First-principles data

1. NiInAtO6 in P42nm: HSE06 hybrid DFT max abs(m) in Ni atomic spheres 1.70 Bohr magnetons
2. elpasolite K2NaFeF6: HSE06 hybrid DFT max abs(m) in Fe atomic spheres 4.12 Bohr magnetons
3. monoclinic BiFeO3 in C2/m: HSE06 hybrid DFT max abs(m) in Fe atomic spheres 4.00 Bohr magnetons [measured: BiFeO3 (perovskite, R3c): ordered moment 3.7 μB (for Fe, neutron diffraction)]
4. ScInCrF6 in C2: HSE06 hybrid DFT max abs(m) in Cr atomic spheres 3.14 Bohr magnetons
5. Li2V18O39 in C2/m: HSE06 hybrid DFT max abs(m) in V atomic spheres 0.87 Bohr magnetons, max abs(m) in O atomic spheres 0.22 Bohr magnetons
6. trigonal CaCoRuO6 in P312: HSE06 hybrid DFT max abs(m) in Ru atomic spheres 0.54 Bohr magnetons
7. monoclinic Sr5Ca3Mn4Fe4O24 in Cm: HSE06 hybrid DFT max abs(m) in Fe atomic spheres 3.60 Bohr magnetons, max abs(m) in Mn atomic spheres 2.77 Bohr magnetons
8. monoclinic Mn(HSO4)2 in P21/c: HSE06 hybrid DFT max abs(m) in Mn atomic spheres 4.30 Bohr magnetons
9. CdSnVF6 in P-31c: HSE06 hybrid DFT max abs(m) in V atomic spheres 2.29 Bohr magnetons
10. Fe2ScOsO8 in Cmmm: HSE06 hybrid DFT max abs(m) in Fe atomic spheres 3.92 Bohr magnetons, max abs(m) in Os atomic spheres 0.42 Bohr magnetons
11. monoclinic CsRbMoSeS2 in C2/m: HSE06 hybrid DFT max abs(m) in Mo atomic spheres 0.64 Bohr magnetons
12. Cs2NaCeF6 in Fm-3m: HSE06 hybrid DFT max abs(m) in Ce atomic spheres 0.93 Bohr magnetons
13. tetragonal KVCl4 in I41/amd: HSE06 hybrid DFT max abs(m) in V atomic spheres 1.66 Bohr magnetons
14. triclinic LiMnH4P4O14 in P-1: HSE06 hybrid DFT max abs(m) in Mn atomic spheres 3.31 Bohr magnetons
15. K2AgCaF6 in P4/mmm: HSE06 hybrid DFT max abs(m) in Ag atomic spheres 0.62 Bohr magnetons
16. triclinic BaIr2F12 in P-1: HSE06 hybrid DFT max abs(m) in Ir atomic spheres 0.90 Bohr magnetons, max abs(m) in F atomic spheres 0.22 Bohr magnetons
17. rhombohedral CeCr2VO6 in R3: HSE06 hybrid DFT max abs(m) in Cr atomic spheres 2.42 Bohr magnetons, max abs(m) in V atomic spheres 1.58 Bohr magnetons, max abs(m) in Ce atomic spheres 0.93 Bohr magnetons
18. tetragonal PaUO4 in I41/amd: HSE06 hybrid DFT max abs(m) in U atomic spheres 1.87 Bohr magnetons, max abs(m) in Pa atomic spheres 0.66 Bohr magnetons
19. monoclinic Li2RuO3 in C2/c: HSE06 hybrid DFT max abs(m) in Ru atomic spheres 0.62 Bohr magnetons
20. TiPdGe in P63mc: HSE06 hybrid DFT max abs(m) in Ti atomic spheres 0.49 Bohr magnetons
21. monoclinic Li2CoSnO4 in P2/m: HSE06 hybrid DFT max abs(m) in Co atomic spheres 2.62 Bohr magnetons
22. CrV2Cl6 in P-1: HSE06 hybrid DFT max abs(m) in Cr atomic spheres 3.44 Bohr magnetons, max abs(m) in V atomic spheres 2.48 Bohr magnetons
23. rhombohedral Ni3(O2)4 in R-3: HSE06 hybrid DFT max abs(m) in Ni atomic spheres 1.73 Bohr magnetons, max abs(m) in O atomic spheres 0.23 Bohr magnetons
24. triclinic BaTaV2O8 in P1: HSE06 hybrid DFT max abs(m) in V atomic spheres 0.65 Bohr magnetons
25. monoclinic Rb2BrF6 in C2/m: HSE06 hybrid DFT max abs(m) in F atomic spheres 0.24 Bohr magnetons, max abs(m) in Br atomic spheres 0.24 Bohr magnetons
26. Fe(NH3)2C2O4 in C2/c: HSE06 hybrid DFT max abs(m) in Fe atomic spheres 3.51 Bohr magnetons
27. monoclinic AgCoCl3 in C2/c: HSE06 hybrid DFT max abs(m) in Co atomic spheres 2.58 Bohr magnetons
28. triclinic Ag2CuHgCl6 in P1: HSE06 hybrid DFT max abs(m) in Cu atomic spheres 0.64 Bohr magnetons
29. NaAg2ThCl8 in P2/m: HSE06 hybrid DFT max abs(m) in Ag atomic spheres 0.21 Bohr magnetons, max abs(m) in Cl atomic spheres 0.17 Bohr magnetons
30. BaMnSnF6 in P3: HSE06 hybrid DFT max abs(m) in Mn atomic spheres 4.22 Bohr magnetons
31. tetragonal CaNiRuP2 in I-4m2: HSE06 hybrid DFT max abs(m) in Ni atomic spheres 0.56 Bohr magnetons, max abs(m) in Ru atomic spheres 0.26 Bohr magnetons
32. tetragonal TlCuF3 in I4/mcm: HSE06 hybrid DFT max abs(m) in Cu atomic spheres 0.81 Bohr magnetons